According to PBE0-D3(BJ) on r2SCAN+rVV10 geometries, the reaction Ge-Ge + CH3OH → Ge-OCH3 + H-Ge of one molecule with one Ge-Ge bond in amorphous GeSe (at one 2.47 Å bond picked as typical, with the attacked Ge bonded to 2 Se and 2 Ge, and the leaving Ge to 2 Se and 2 Ge at angles of 91°, 102° and 151° to the bond) (remark: not checked against measurements; a learned potential made the glass) has an energy of the molecule beside the bond before it reacts (relative to the free gas and the empty glass) of -0.69 eV. At the rev-vdW-DF2 on r2SCAN+rVV10 geometries level, the reaction Si-O + HBr → Si-Br + H-O of one molecule with one Si-O bond in ordinary-density a-SiO2 constructed with a bond-switching algorithm (for one representative 1.61 Å Si–O bond, attacked Si coordinated by 4 O, leaving O by 2 Si, Si–O–Si angle 146°) (remark: not checked against measurements; the glass is a bond-switching model) shows an energy of the molecule beside the bond before it reacts (relative to the free gas and the empty glass) of 1.20 eV.